Formula	Space group	Case	Functional	Remark	Result
cubic Y2O3	Ia-3	interstitial H next to interstitial O, charge 0, spin 1/2, about C1 symmetry	DD-PBE0 on HSE06 geometries	this charge is never the stable one	total hydrogen spin population 0.00 electrons; total oxygen spin population 1.01 electrons; total yttrium spin population -0.01 electrons
ZrSiO4	I41/amd	P on Si's site next to interstitial H, charge -1, spin 1/2, about C1 symmetry	HSE06	this charge is never the stable one	total hydrogen spin population 0.00 electrons; total oxygen spin population 0.21 electrons; total phosphorus spin population 0.01 electrons; total silicon spin population 0.02 electrons; total zirconium spin population 0.76 electrons
HfSiO4	I41/amd	Si on Hf's site next to interstitial H, charge 0, spin 1/2, about C1 symmetry	HSE06	this charge is never the stable one	total hydrogen spin population 0.10 electrons; total hafnium spin population 0.00 electrons; total oxygen spin population 0.32 electrons; total silicon spin population 0.57 electrons
ordered Hf0.5Zr0.5O2	Pc	W atom occupying a Hf lattice site adjacent to H at an interstitial site, polar orthorhombic phase, Hf and Zr in alternate (001) planes, charge 0, spin 1/2, about C1 symmetry	HSE06	-	total hydrogen spin population -0.01 electrons; total hafnium spin population 0.01 electrons; total oxygen spin population 0.18 electrons; total tungsten spin population 0.80 electrons; total zirconium spin population 0.03 electrons
magnesium monoxide	Fm-3m	Ti atom occupying a Mg lattice site adjacent to H at an interstitial site, charge -1, spin 1, about C3v symmetry	HSE06	-	total hydrogen spin population 0.06 electrons; total magnesium spin population 0.08 electrons; total oxygen spin population 0.23 electrons; total titanium spin population 1.63 electrons
anatase TiO2	I41/amd	Mg on Ti's site next to interstitial H, charge 0, spin 1/2, about Cs symmetry	DD-PBE0 on HSE06 geometries	this charge is never the stable one	total hydrogen spin population 0.00 electrons; total magnesium spin population 0.00 electrons; total oxygen spin population 1.06 electrons; total titanium spin population -0.06 electrons